DFT results

| formula | space group | system | method | remark | calculated bandgap [eV] |
|---|---|---|---|---|---|
| ZrHf₂Mo | P4/mmm, tetragonal | - | r²SCAN | - | 0.0 |
| MnAlPb | I4mm, tetragonal | - | HSE06 | doubtful: it relaxed to a cell whose proportions differ from the given one's by over 8% | 0.0 |
| ordered Ge₀.₇₅Si₀.₂₅ | Pmma, orthorhombic | -3% (010) biaxial strain | r²SCAN0 | doubtful | 1.3 |
| D019 Fe₃Sn | - | +5.4% [11-20]/[0001] shear strain | PBEsol+DMFT | - | 0.0 |